Within G₀W₀@r2SCAN, before the exciton, SrLa2MoO7 [P2_1/c, no. 14] is found to have a theoretical G₀W₀ quasiparticle gap (excitonic effects neglected) of 4.34 eV. Within G₀W₀@r2SCAN, before the exciton, Ge3SiO8 [C2/m, no. 12] is found to have a theoretical G₀W₀ quasiparticle gap (excitonic effects neglected) of 5.31 eV. Li5Mg3GeN5 [P1, no. 1] was studied in G₀W₀@r2SCAN, before the exciton, where its theoretical G₀W₀ quasiparticle gap (excitonic effects neglected) equals 4.10 eV. Within G₀W₀@r2SCAN, before the exciton, Hg5W18O54 [P31m, no. 157] is found to have a theoretical G₀W₀ quasiparticle gap (excitonic effects neglected) of 2.12 eV. Within G₀W₀@r2SCAN, before the exciton, MgB4O7 [P6_122, no. 178] is found to have a theoretical G₀W₀ quasiparticle gap (excitonic effects neglected) of 10.75 eV. Within G₀W₀@r2SCAN, before the exciton, LiAlTe2 [I-42d, no. 122] is found to have a theoretical G₀W₀ quasiparticle gap (excitonic effects neglected) of 3.79 eV. K2SnO3 [Pnma, no. 62] was studied in G₀W₀@r2SCAN, before the exciton, where its theoretical G₀W₀ quasiparticle gap (excitonic effects neglected) equals 4.91 eV. Cs6CdBr6Cl2 [Fm-3m, no. 225] was studied in G₀W₀@r2SCAN, before the exciton, where its theoretical G₀W₀ quasiparticle gap (excitonic effects neglected) equals 6.21 eV. Rb3YNb2O8 [P-3m1, no. 164] was studied in G₀W₀@r2SCAN, before the exciton, where its theoretical G₀W₀ quasiparticle gap (excitonic effects neglected) equals 6.89 eV. Sn2P2S6 [Pc, no. 7] was studied in G₀W₀@r2SCAN, before the exciton, where its theoretical G₀W₀ quasiparticle gap (excitonic effects neglected) equals 3.26 eV. Within G₀W₀@r2SCAN, before the exciton, Ba2InTaO6 [Fm-3m] is found to have a theoretical G₀W₀ quasiparticle gap (excitonic effects neglected) of 6.43 eV. Ga3AlN4 [I-42m, no. 121] was studied in G₀W₀@r2SCAN, before the exciton, where its theoretical G₀W₀ quasiparticle gap (excitonic effects neglected) equals 4.02 eV. LiInSe2 [Pna2_1, no. 33] was studied in G₀W₀@r2SCAN, before the exciton, where its theoretical G₀W₀ quasiparticle gap (excitonic effects neglected) equals 3.15 eV. TlCaF5 [C2/c] was studied in G₀W₀@r2SCAN, before the exciton, where its theoretical G₀W₀ quasiparticle gap (excitonic effects neglected) equals 6.99 eV. Within G₀W₀@r2SCAN, before the exciton, Sc2Zr4O8Se2S [P-3m1, no. 164] is found to have a theoretical G₀W₀ quasiparticle gap (excitonic effects neglected) of 2.60 eV. Within G₀W₀@r2SCAN, before the exciton, Rb3K(BF4)4 [Pm, no. 6] is found to have a theoretical G₀W₀ quasiparticle gap (excitonic effects neglected) of 13.50 eV. KLiMgTe2 [I-4m2, no. 119] was studied in G₀W₀@r2SCAN, before the exciton, where its theoretical G₀W₀ quasiparticle gap (excitonic effects neglected) equals 3.91 eV. Within G₀W₀@r2SCAN, before the exciton, C20H18O2N4 [P-1, no. 2] is found to have a theoretical G₀W₀ quasiparticle gap (excitonic effects neglected) of 2.06 eV. NaScGe2S6 [C2/c] was studied in G₀W₀@r2SCAN, before the exciton, where its theoretical G₀W₀ quasiparticle gap (excitonic effects neglected) equals 3.02 eV. C26H26O2N10S14 [P-1, no. 2] was studied in G₀W₀@r2SCAN, before the exciton, where its theoretical G₀W₀ quasiparticle gap (excitonic effects neglected) equals 3.24 eV. Within G₀W₀@r2SCAN, before the exciton, wurtzite MgTe [P6_3mc, no. 186] is found to have a theoretical G₀W₀ quasiparticle gap (excitonic effects neglected) of 4.14 eV. As2O3 [Cc, no. 9] was studied in G₀W₀@r2SCAN, before the exciton, where its theoretical G₀W₀ quasiparticle gap (excitonic effects neglected) equals 6.32 eV. palmierite-type Ba3Nb2O8 was studied in G₀W₀@r2SCAN, before the exciton, where its theoretical G₀W₀ quasiparticle gap (excitonic effects neglected) equals 6.71 eV.